Computed values

Q: What does PBEsol (partly with r2SCAN force constants) + T-matrix and Boltzmann transport give for Au on the Si site (AuSi) in zinc-blende GeSi (space group F-43m) (ordered model, charge +1, no free-carrier scattering, 1e20 defects/cm³) (remark: the same calculation in r2SCAN missed its lab check on dopants that give free carriers; rough, as its electronic state depends on the k-points; the real, disordered material conducts heat much less well; the force constants are rough)?
A: The κ<sub>L</sub> at 200 K is 22.0 W/(m K), the κ<sub>L</sub> at 400 K is 16.1 W/(m K) and the κ<sub>L</sub> at 600 K is 13.1 W/(m K).

Q: What does r2SCAN + T-matrix and Boltzmann transport give for a Pt interstitial (Pt<sub>i</sub>) in germanium-I (neutral, 1e20 defects/cm³) (remark: this method missed its lab check)?
A: The κ<sub>L</sub> at 200 K is 36.6 W/(m K), the κ<sub>L</sub> at 400 K is 22.7 W/(m K) and the κ<sub>L</sub> at 600 K is 16.8 W/(m K).

Task: estimate the PBEsol (partly with r2SCAN force constants) + T-matrix and Boltzmann transport result for B substituting for Zn in cubic ZnTe (zinc telluride) (space group F-43m) (+1 charge state, 1 × 10²⁰ defects per cm³, excluding phonon scattering by free carriers) (remark: the same calculation in r2SCAN missed its lab check on dopants that give free carriers; the defect's scattering is probably a little low).
Answer: κ<sub>L</sub> at 200 K 24.6 W/(m K), κ<sub>L</sub> at 400 K 12.2 W/(m K) and κ<sub>L</sub> at 600 K 7.55 W/(m K)

Q: What does HSE06 (partly with r2SCAN force constants) + T-matrix and Boltzmann transport give for Ba on Ga's site in β-Ga2O3 (space group C2/m) (tetrahedral Ga site, charge -1, no free-carrier scattering, 1e20 defects/cm³, averaged over directions) (remark: the same calculation in r2SCAN missed its lab check on dopants that give free carriers; the defect's scattering is probably a little low)?
A: The κ<sub>L</sub> at 200 K is 13.4 W/(m K), the κ<sub>L</sub> at 400 K is 7.81 W/(m K) and the κ<sub>L</sub> at 600 K is 5.70 W/(m K).

Task: estimate the r2SCAN + T-matrix and Boltzmann transport result for an Au interstitial (Au<sub>i</sub>) in w-aluminum nitride (charge +1, no free-carrier scattering, 1e20 defects/cm³, averaged over directions) (remark: this method missed its lab check on dopants that give free carriers; the defect's scattering is probably a little low; rough, as an atom is too loosely held to be harmonic).
Answer: κ<sub>L</sub> at 200 K 100 W/(m K), κ<sub>L</sub> at 400 K 74.7 W/(m K) and κ<sub>L</sub> at 600 K 59.3 W/(m K)

Task: estimate the r2SCAN + T-matrix and Boltzmann transport result for La on Sn's site in rutile SnO2 (space group P42/mnm) (charge -1, no free-carrier scattering, 1e20 defects/cm³, averaged over directions) (remark: this method missed its lab check on dopants that give free carriers; the defect's scattering is probably a little low).
Answer: κ<sub>L</sub> at 200 K 42.4 W/(m K), κ<sub>L</sub> at 400 K 23.5 W/(m K) and κ<sub>L</sub> at 600 K 16.4 W/(m K)

Q: What does HSE06 (partly with r2SCAN force constants) + T-matrix and Boltzmann transport give for As on Zn's site in zinc-blende ZnSe (space group F-43m) (charge +1, no free-carrier scattering, 1e20 defects/cm³) (remark: the same calculation in r2SCAN missed its lab check on dopants that give free carriers; the defect's scattering is probably a little low; from a small supercell, whose images affect the defect strongly)?
A: The κ<sub>L</sub> at 200 K is 13.6 W/(m K), the κ<sub>L</sub> at 400 K is 7.86 W/(m K) and the κ<sub>L</sub> at 600 K is 5.39 W/(m K).

Q: What does r2SCAN + T-matrix and Boltzmann transport give for interstitial As in zinc-blende GaP (space group F-43m) (charge -1, no free-carrier scattering, 1e20 defects/cm³) (remark: this method missed its lab check on dopants that give free carriers; the defect's scattering is probably a little low)?
A: The κ<sub>L</sub> at 200 K is 31.6 W/(m K), the κ<sub>L</sub> at 400 K is 19.0 W/(m K) and the κ<sub>L</sub> at 600 K is 14.2 W/(m K).

Task: estimate the PBEsol (partly with r2SCAN force constants) + T-matrix and Boltzmann transport result for a Fe interstitial (Fe<sub>i</sub>) in α-alumina (space group R-3c) (neutral, 2 unpaired electrons, 1e20 defects/cm³, averaged over directions) (remark: the same calculation in r2SCAN missed its lab check; leaves out scattering by the defect's spin or reorientation; may not be converged in the phonon mesh).
Answer: κ<sub>L</sub> at 200 K 36.7 W/(m K), κ<sub>L</sub> at 400 K 18.7 W/(m K) and κ<sub>L</sub> at 600 K 13.1 W/(m K)

Q: What does r2SCAN + T-matrix and Boltzmann transport give for W on the B site (WB) in c-boron phosphide (neutral, 1 unpaired electron, 1e20 defects/cm³) (remark: this method missed its lab check; leaves out scattering by the defect's spin or reorientation; rough, as its electronic state depends on the k-points; the force constants are rough; sensitive to a small gap between the defect's levels)?
A: The κ<sub>L</sub> at 200 K is 139 W/(m K), the κ<sub>L</sub> at 400 K is 87.0 W/(m K) and the κ<sub>L</sub> at 600 K is 67.8 W/(m K).

Task: estimate the r2SCAN + T-matrix and Boltzmann transport result for W on In's site in ZnInGaO4 (space group R3m) (ordered model, charge +2, 1 unpaired electron, no free-carrier scattering, 1e20 defects/cm³, averaged over directions) (remark: this method missed its lab check on dopants that give free carriers; the defect's scattering is probably a little low; leaves out scattering by the defect's spin or reorientation; the change in the bonds probably reaches beyond the atoms calculated; the real, disordered material conducts heat much less well).
Answer: κ<sub>L</sub> at 200 K 27.7 W/(m K), κ<sub>L</sub> at 400 K 13.4 W/(m K) and κ<sub>L</sub> at 600 K 8.87 W/(m K)

Q: What does HSE06 (partly with r2SCAN force constants) + T-matrix and Boltzmann transport give for B on N's site in wurtzite GaN (space group P63mc) (charge -1, 1 unpaired electron, no free-carrier scattering, 1e20 defects/cm³, averaged over directions) (remark: the same calculation in r2SCAN missed its lab check on dopants that give free carriers; the defect's scattering is probably a little low; leaves out scattering by the defect's spin or reorientation; the change in the bonds probably reaches beyond the atoms calculated; from a small supercell, whose images affect the defect strongly)?
A: The κ<sub>L</sub> at 200 K is 122 W/(m K), the κ<sub>L</sub> at 400 K is 77.2 W/(m K) and the κ<sub>L</sub> at 600 K is 58.2 W/(m K).

Q: What does HSE06 (partly with r2SCAN force constants) + T-matrix and Boltzmann transport give for Hf on the Mg site (HfMg) in magnesium oxide (space group Fm-3m) (charge +1, 1 unpaired electron, no free-carrier scattering, 1e20 defects/cm³) (remark: the same calculation in r2SCAN missed its lab check on dopants that give free carriers; the defect's scattering is probably a little low; leaves out scattering by the defect's spin or reorientation)?
A: The κ<sub>L</sub> at 200 K is 45.6 W/(m K), the κ<sub>L</sub> at 400 K is 27.5 W/(m K) and the κ<sub>L</sub> at 600 K is 19.0 W/(m K).

Task: estimate the HSE06 (partly with r2SCAN force constants) + T-matrix and Boltzmann transport result for La on In's site in zinc-blende InAs (space group F-43m) (neutral, 1e20 defects/cm³) (remark: the same calculation in r2SCAN missed its lab check; from a small supercell, whose images affect the defect strongly).
Answer: κ<sub>L</sub> at 200 K 15.7 W/(m K), κ<sub>L</sub> at 400 K 8.95 W/(m K) and κ<sub>L</sub> at 600 K 6.31 W/(m K)